DFT results

crystal	symmetry	system	method	mean distance to the nearest neighbour [Å]	distance between the film's outermost nuclei [Å]	shortest distance between two atoms [Å]
Sc3Co2Si4 (scandium cobalt silicide)	C2/m	(010) facet, film thickness 3.9 Å	DFT-r2SCAN	2.287	2.657	2.177